Simulation summary

formula; method; energy relative to the initial configuration [eV]
Si: the Si(001) surface with 3 N and 2 H added, structure c21138; r2SCAN; -3.00
In2O3: In2O3 with 1 F and 2 H added, structure ae82ee; PBEsol; -0.03
MoS2: monolayer MoS2 with 2 C and 2 H added, and 2 S removed, structure ceebb0; PBEsol; -0.34
HfO2: monoclinic HfO2 with 1 Al added, and 1 Hf and 2 O removed, in charge state +1, structure 6f14eb; PBEsol; -0.24
CdTe: CdTe with 1 As and 3 Se added, and 3 Te removed, in charge state +1, structure 2040f6; PBEsol; 0.17
SiC: 4H-SiC with 2 N and 1 Si added, structure 159e80; PBEsol; -0.81
Ge: the Ge(001) surface with 1 O, 2 P and 2 H added, structure 4b2bb1; PBEsol; -0.45
BN: monolayer hexagonal BN with 2 B removed, structure 0ea79a; PBEsol; -1.69
SiO2: α-quartz with 2 O and 2 H added, structure 0962ea; PBEsol; 0.27
MgO: MgO with 1 B and 2 H added, and 1 Mg removed, in charge state +1, structure 260bcf; r2SCAN; -3.69
InP: the InP(110) surface with 1 Cl, 1 S and 2 H added, structure 92be85; r2SCAN; -0.64
ZrO2: monoclinic ZrO2 with 1 Nb added, and 1 O and 1 Zr removed, in charge state +1, structure 13daff; r2SCAN; -0.28